Calculated properties

We ran DFT (r2SCAN) on the Hf4NiGa (201) surface (P4/mcc, No. 124) and found that its electron work function is 3.81 eV. When the Zr3N (20-21) surface (P6322, No. 182) is calculated with DFT (r2SCAN), the electron work function is 3.05 eV. When the YCu4Si2 (131) surface (Cmmm, No. 65) is calculated with DFT (r2SCAN), the electron work function is 4.49 eV. When the SnTe5 (111) surface (P2/m, No. 10) is calculated with r²SCAN+rVV10, the electron work function is 4.80 eV. We ran r²SCAN+rVV10 on the Sc2TiN (001) surface (Immm, No. 71) and found that its electron work function is 3.25 eV. We ran DFT (r2SCAN) on the BaPtAuSn2 (111) surface (P4/nmm, No. 129) and found that its electron work function is 3.72 eV. When the (111) surface of TiNbRu2 (Fm-3m) is calculated with r²SCAN+rVV10, the electron work function is 3.80 eV. When the Y3TlN (211) surface (Pm-3m, No. 221) is calculated with DFT (r2SCAN), the electron work function is 2.87 eV.